Simulation summary

4H-silicon carbide [No. 186], defect pair of Ti incorporated on the Si sublattice and Ga incorporated on the Si sublattice (Ti$_\text{Si}$–Ga$_\text{Si}$), 4H polytype, charge 0, spin 1/2, on the hexagonal site of Si and the quasi-cubic site of Si, about Cs symmetry, nucleus: Si with 4 C at 1.86 to 1.89 Å, 1.86 Å from the atom with the most spin, mean of 2 alike by DD-PBE0 on HSE06 geometries (remark: probably depends on the cell's size; the isotropic part lacks core polarization) => ²⁹Si Fermi contact term 9.37 MHz, silicon-29 dipolar hyperfine coupling constant (A∥ − A$_{iso}$)/2 0.16 MHz